crystal & case & functional & remark & result \\
\hline
BP (F-43m) at 6.25% Te occupancy of the P site (2.7×10²¹ Te atoms per cm³) & neutral dopants in a periodic supercell, undoped r2SCAN lattice parameters, without SOC & r2SCAN meta-GGA & the same calculation in HSE06 missed its lab check & E$_F$ − E$_{VBM}$ 1.798 eV; electron optical mass 0.444 m₀; unscreened free-carrier plasma energy 2.88 eV \\
ZnO:Nb (P6_3mc, N_Nb = 5.9×10²⁰ cm⁻³, substitutional on 1.39% of the Zn sublattice) & dopants neutral and periodically arranged, cell fixed at undoped r2SCAN, Wyckoff site symmetry m, no SOC & LAK on r²SCAN geometries & the same calculation in HSE06 missed its lab check; another form is close in energy, and other methods may prefer it & E$_F$ − E$_{VBM}$ 2.622 eV; optical band gap widening 1.296 eV; electron optical mass 0.478 m₀; unscreened free-carrier plasma energy 1.84 eV \\
As-doped ZnO (P63mc, 6.25% of Zn sites substituted, 2.6×10²¹ cm⁻³) & dopants neutral and periodically arranged, cell fixed at undoped r2SCAN, Wyckoff site symmetry m, no SOC & r2SCAN meta-GGA & the same calculation in HSE06 missed its lab check; the Fermi level is uncertain & E$_F$ − E$_{VBM}$ 2.967 eV; optical band gap widening 1.965 eV \\
Ge-doped InGaZnO$_4$ (R3m, 4% of In sites, 4.9×10²⁰ cm⁻³) & layered Ga/Zn ordering, periodically repeated neutral impurities, r2SCAN lattice of the pure host crystal, spin-orbit coupling not included & r2SCAN meta-GGA & the same calculation in HSE06 missed its lab check & E$_F$ − E$_{VBM}$ 2.467 eV; optical band gap widening 0.725 eV; electron optical mass 0.357 m₀; unscreened free-carrier plasma energy 1.38 eV \\
Hf-doped ZnO (P63mc, 6.25% of Zn sites substituted, 2.6×10²¹ cm⁻³) & periodic dopant array, charge state q = 0, cell fixed to the undoped r2SCAN lattice, local symmetry 3m, no SOC & HSE06 on r²SCAN geometries & this method missed its lab check; another form is close in energy, and other methods may prefer it; the Fermi level is uncertain & E$_F$ − E$_{VBM}$ 4.384 eV; optical band gap widening 2.231 eV \\
Zn$_2$SnO$_4$ (P$_{4122}$) with Ta replacing 12.5% of the Sn atoms, i.e. 1.5×10²¹ Ta atoms per cm³ & neutral dopants in a periodic supercell, undoped r2SCAN lattice parameters, without SOC & HSE06 on r²SCAN geometries & this method missed its lab check & E$_F$ − E$_{VBM}$ 4.575 eV; optical band gap widening 1.348 eV; electron optical mass 0.479 m₀; unscreened free-carrier plasma energy 2.11 eV \\
crystalline InGaZnO$_4$ (R3m) at a substitutional La doping level of 1.4×10²¹/cm³ (Zn-site fraction 11.1%) & layered Ga/Zn ordering, periodically repeated neutral impurities, r2SCAN lattice of the pure host crystal, spin-orbit coupling not included & r2SCAN meta-GGA & the same calculation in HSE06 missed its lab check & E$_F$ − E$_{VBM}$ 3.264 eV; optical band gap widening 1.527 eV; electron optical mass 0.472 m₀; unscreened free-carrier plasma energy 2.00 eV \\
3C-SiC:Se (F-43m, [Se] = 3.0×10²¹ cm⁻³, 6.25% of C sites) & neutral dopants in a periodic supercell, undoped r2SCAN lattice parameters, without SOC & HSE06 on r²SCAN geometries & this method missed its lab check; the Fermi level is uncertain & E$_F$ − E$_{VBM}$ 3.119 eV \\